Calculations on the band of the Si-H stretch of SiH bonded to three Si (one mode per cell) at the reacting site before the step Si-H* + HfCl4 → Si-HfCl3* + HCl on Si(111), with one H on each top Si atom (1.2 nm² cell) with DFT-PBEsol (remark: not checked against measurements) yield an IR intensity per cell from the dynamic dipole normal to the surface of 12 km/mol.